crystal & symmetry & case & functional & remark & mean change in bond length on relaxing from the ideal cut [%] & largest distance between nuclei across the wire [Å] \\
\hline
WSi$_{2}$ & I4/mmm, tetragonal & free-standing [110] nanowire (d = 0.58 nm), 9 atoms per unit cell, composition W$_{3}$Si$_{6}$ & r²SCAN & partly reconstructed from the ideal cut; magnetic here, unlike the bulk, perhaps spuriously & 2.6 & 5.2 \\
PtAl & P2$_{1}$3, cubic & free-standing [111] nanowire (d = 1.09 nm), 54 atoms per unit cell, composition Al$_{27}$Pt$_{27}$ & r²SCAN & partly reconstructed from the ideal cut & -1.4 & 10.1 \\
PtSi & Pnma & free-standing 0.74 nm diameter [100] nanowire, 16 atoms per repeat, as Pt8Si8 & r²SCAN & partly reconstructed from the ideal cut & -0.7 & 5.8 \\
MoP & P-6m2 & free-standing 0.63 nm diameter [10-10] nanowire, 12 atoms per repeat, as Mo6P6 & r²SCAN & partly reconstructed from the ideal cut & 0.4 & 6.1 \\